When IrRh3P8 in P1 is calculated with DFT-HSE06, the ρ is 6.993 g cm⁻³, the mean nearest-neighbour distance is 2.239 Å, the cell parameter a is 5.719 Å, the unit-cell edge length b is 5.776 Å, the cell parameter along the c axis is 5.820 Å and the average bond length from Rh to its 6 closest atoms is 2.352 Å.
When Ni1 Pt1 Rh6 in Cmmm, No. 65 is calculated with DFT (LDA), the N(E) within ~0.4 eV of EF is 1.564 states/eV per atom and the maximum site-projected spin moment is 0.000 μ_B.
When the (100) facet of Ba3 Cl2 Si1 in Immm, No. 71 (11.7-Å-thick slab) is calculated with mBEEF, the work function Φ is 2.35 eV.
When the (100) facet of Hg5 Se1 Te4 in I-4, No. 82 (10.2-Å-thick slab) is calculated with PET-OMAD-S (machine-learned potential), the surface energy σ is 0.24 J/m2.
When Co4Al13 in Pnnm is calculated with MACE-MPA-0 (machine-learned potential), the formation energy per atom is -0.40 eV/atom.
We ran DFT (LDA) on Br1 Cl1 Co2 Te2 in Pmm2, No. 25 (remark: doubtful: it includes the strain energy of another functional's geometry) and found that its formation energy per atom is -0.46 eV/atom.
When the (110) facet of Ir3 Ru2 Zn1 in P4/mmm, No. 123 (7.6-Å-thick slab) is calculated with DFT-HSE06, the theoretical energy band gap is 0.00 eV.
When the (100) facet of Mn3 Na1 O6 in C2/m, No. 12 (9.4-Å-thick slab) is calculated with DFT-PBEsol, the maximum site-projected spin moment is 3.119 μ_B.
When a (010) film of Al1 Ga2 Ru3 (parent-cubic {110} orientation, with a thickness of about 13 Å) is calculated with DFT-r2SCAN, the work function Φ is 4.69 eV.
We ran GLLB-SC on a sheet of HfPt2S2Se4 in C2/m (2 layers) and found that its me* is 0.76 m₀.
When a germanium substitutional on carbon (Ge_C) (next to 3 Ta and 3 Ti) in C7 Ta3 Ti2 V2 in R-3m, No. 166 (x_Ge = 4.76%) is calculated with DFT-HSE06, the N(E) within ~0.4 eV of EF is 0.267 states/eV per atom.
We ran DFT-HSE06 on Lu substituting for La in orthorhombic LaYO3 in Pnma (12.5% Lu) and found that its cell parameter a is 6.044 Å, its unit-cell edge length b is 8.512 Å, its cell parameter along the c axis is 5.833 Å, its average of the 6 shortest interatomic distances from the doping site is 2.385 Å and its relative variation of the volume per atom is -1.147 %.
When Sn1 Te1 in P-3m1, No. 164 is calculated with HISS, the N(E) within ~0.4 eV of EF is 0.131 states/eV per atom.
We ran DFT-HSE06 on a sheet of Pt3 S2 Te4 and found that its theoretical energy band gap is 0.87 eV.
When Ag substituting for Ta in TaCr2 in Fd-3m (1 in 8) is calculated with DFT-r2SCAN, the N(E) within ~0.4 eV of EF is 0.788 states/eV per atom.
We ran PET-OMat-S+D3(BJ) (machine-learned potential) on Bi2 Cl2 S1 Se1 in Pmc2_1, No. 26 and found that its V/N is 26.8 Å³ per atom.
When Al5 Rh1 Y1 in P4/mmm, No. 123 is calculated with DFT (LDA) (remark: doubtful), the N(E) within ~0.4 eV of EF is 0.252 states/eV per atom.
We ran DFT-r2SCAN on a germanium substitutional on boron (Ge_B) in B2 O6 Pt1 Sr1 in R-3, No. 148 (x_Ge = 7.14%) and found that its M_tot per cell is 1 μ_B and its maximum site-projected spin moment is 0.185 μ_B.
We ran DFT-r2SCAN on the (001) surface of Fr5HF4 in I4/m (12.3 Å film) and found that its E_vac − E_CBM is 0.36 eV.
We ran PBEsol+DMFT on the (110) facet of Co1 Cr2 Se4 in C2/m, No. 12 (6.8-Å-thick slab) and found that its largest lasting magnetic moment of any d shell in the paramagnetic regime is 3.536 μ_B and its maximum equal-time d-shell moment is 3.744 μ_B.
We ran DFT-r2SCAN on Sc substituting for Ta in TaW4Mo in P21/m (1 in 4) and found that its energy of substitution is 1.02 eV.
We ran SevenNet-0 (machine-learned potential) on MgPt2Zn2Ga2 in R-3m and found that its formation energy per atom is -0.55 eV/atom.
When the (100) facet of Ga1 La3 Zn2 in Cmmm, No. 65 (7.8-Å-thick slab) is calculated with mBEEF (remark: doubtful), the N(E) within ~0.2 eV of EF is 0.759 states/eV per atom.
When Ba2 Ca1 Se4 Sr1 in P2/m, No. 10 is calculated with DFT-PBEsol, the K0 is 44 GPa.
We ran HSE12 on the (010) facet of Ag1 Ca1 Sb1 in Pnma, No. 62 (6.8-Å-thick slab) and found that its theoretical minimum direct band gap is 1.048 eV.
When Cu2 Mg1 S1 Si1 Te3 in Pc, No. 7 is calculated with MACE-MPA-0 (machine-learned potential), the isotropic aggregate VS is 1.967 km/s and the Debye temperature derived from elastic moduli is 221.4 K.
When the (001) facet of As1 Ba1 F1 in Cmcm, No. 63 (4.3-Å-thick slab) is calculated with r²SCAN+SOC, the theoretical energy band gap is 0.00 eV.
When Al3 Cu2 Rh1 Sc2 Zr1 in Amm2, No. 38 is calculated with DFT-r2SCAN, the N(E) within ~0.4 eV of EF is 0.623 states/eV per atom and the alloy formation enthalpy from the P-62m parent compounds Zr3RhCu2Al3 and Sc3RhCu2Al3 is 12.75 meV atom⁻¹.
We ran DFT-HSE06 on a neutral oxygen-site vacancy (V_O) in In2 La4 O1 in I4/mmm, No. 139 (35-atom supercell) and found that its N(E) within ~0.4 eV of EF is 0.568 states/eV per atom.
We ran DFT-HSE06 on a neutral palladium antisite on the zinc site (Pd_Zn) in Ga1 Pd1 Rh1 Zn1 in P4mm, No. 99 (relative to the pure elements, supercell of 32 atoms) (remark: doubtful: it includes the strain energy of another functional's geometry) and found that its E_form is 0.69 eV.
When the (100) facet of C3 Mg2 in C2/m, No. 12 (4.7-Å-thick slab) is calculated with mBEEF, the surface energy σ is 1.26 J/m2.
When a manganese substitutional on antimony (Mn_Sb) in chalcostibite CuSbS2 (1 of 8 replaced) is calculated with DFT-r2SCAN, the cell parameter a is 6.109 Å, the unit-cell edge length b is 3.770 Å, the cell parameter along the c axis is 14.31 Å, the average of the 3 shortest interatomic distances from the doping site is 2.425 Å and the relative variation of the volume per atom is -1.896 %.